Simulation summary

Sr2SnSiGe (Pm) / r²SCAN / lattice constant a: 3.963 Å / lattice constant b: 4.678 Å / lattice constant c: 7.728 Å / density: 4.729 g/cm³ / mean distance to the nearest neighbour: 2.848 Å / β of the conventional cell: 104.7 °
NiCu2In4 (R-3m) / GGA-PBEsol / density of states within about 0.2 eV of the Fermi level: 0.428 states/eV per atom / shear modulus (Hill average): 24.22 GPa / Young's modulus (Hill average): 66.21 GPa / elastic constant C11: 107.8 GPa / elastic constant C12: 71.53 GPa / elastic constant C13: 69.16 GPa
LaSbO4 (C2/c) / r²SCAN / lowest optical phonon at the zone centre (negative if imaginary): 96.60 cm⁻¹ / mean electronic relative permittivity: 4.063 / long-wavelength refractive index (mean over directions): 2.016
HfV3S3Se5 (Pm), using the HfPt3S3Se5 cell parameters / HISS / largest spin moment on one atom: 1.830 μB
PtSSe (C2/m), +2.4% (100) biaxial strain / HSE06+D3(BJ) / calculated smallest direct gap: 1.393 eV / energy relative to the unstrained cell: 15.24 meV/atom / mean in-plane stress, positive in tension: 4.998 GPa
In2Al3N5 (R-3m), ε_[11-20] = +1%, uniaxial / PET-OMAD-S (machine-learned potential) / mean lattice thermal conductivity at 300 K: 8.954 W/(m K) / lattice thermal conductivity across the c axis at 300 K: 10.31 W/(m K) / lattice thermal conductivity along the c axis at 300 K: 6.246 W/(m K) / mean lattice thermal conductivity at 300 K with a single isotope of each element: 8.962 W/(m K)
HfAu4Al (Cmmm) / r²SCAN / calculated band gap: 0.0 eV
TiGeN2O (Cc) / GGA-PBEsol (remark: without LO-TO splitting) / highest zone-center phonon: 875 cm-1
Ti3TaNi2 (Fmm2) / r2SCAN+rVV10 / formation energy: -0.3 eV/atom
NbWMoO9 (P3m1) / GGA-PBEsol (remark: doubtful) / formation energy: -2.1 eV/atom
NbMo2CrO6 (R3) / vdW-DF-cx (remark: doubtful) / magnetic moment: 0.1 μB/atom
ScWN3 (Pm) / PET-MAD-S 1.6 (machine-learned potential) / bulk modulus: 126 GPa
K2La2SSe3 (P3m1) / GGA-PBEsol / lowest optical phonon at the zone centre (negative if imaginary): 32.19 cm⁻¹ / mean electronic relative permittivity: 5.306 / long-wavelength refractive index (mean over directions): 2.304 / birefringence (extraordinary less ordinary index): -0.322
Heusler Co2MnGa (Fm-3m), ε_[111] = +4.5%, uniaxial / r²SCAN / lowest optical phonon at the zone centre (negative if imaginary): 187.3 cm⁻¹
W3MoRu2 (Cmmm) / GGA-PBEsol / volume: 15 Å³/atom
In4P3Sb (Pmm2) / GFN1-xTB (tight binding) / volume: 28 Å³/atom
Mo2Ru2CoIrSi6 (Fmm2), applied [010]–[001] shear of +1.2% / PET-OMAD-S (machine-learned potential) / energy relative to the unstrained cell: 0.296 meV/atom / shear stress: 0.556 GPa
WC-type RuB, +2.4% (11-20) biaxial strain / r²SCAN / volume: 10 Å³/atom
W2V2Ge3Si5 (P4mm) / r²SCAN / volume: 14 Å³/atom
Pd3Cu2Ge (Cmmm), -2% uniaxial strain along [010] / HSE / density of states within about 0.2 eV of the Fermi level: 0.201 states/eV per atom / energy relative to the unstrained cell: 1.941 meV/atom / uniaxial stress, positive in tension: -2.159 GPa
In2GaN3 (P-3m1), +1.5% uniaxial strain along [0001] / r²SCAN / lattice constant a: 3.187 Å / lattice constant c: 7.974 Å / density: 8.083 g/cm³ / mean distance to the nearest neighbour: 2.246 Å / shortest distance from N to its first shell of neighbours: 2.186 Å / longest distance from N to its first shell of neighbours: 2.322 Å
Sn3S2Se4 (P-3m1) / TM (remark: doubtful: it includes the strain energy of another functional's geometry) / formation energy: -0.5 eV/atom
Hf2NiSi2 (Immm), using the Hf2PdSi2 cell parameters / r²SCAN (remark: without LO-TO splitting) / highest zone-center phonon: 343 cm-1
HgMg3Te4 (Amm2), ε_[001] = -2%, uniaxial / SevenNet-l3i5+D3(BJ) (machine-learned potential) / volume: 34 Å³/atom